At the r²SCAN level, CsAgI$_2$ (Cmcm, orthorhombic) shows a net spin moment of 0.0 μB/atom.
At the r²SCAN level, Pt3RhO5 (P42/m) (remark: the magnetic order is undecided) shows a net spin moment of 0.0 μB/atom.
According to r²SCAN, GdNbSiN$_4$ (Cc, monoclinic) has a net spin moment of 0.0 μB/atom.
According to r²SCAN, ScIn$_5$O$_4$ (P4/nmm, tetragonal) has a net spin moment of 0.0 μB/atom.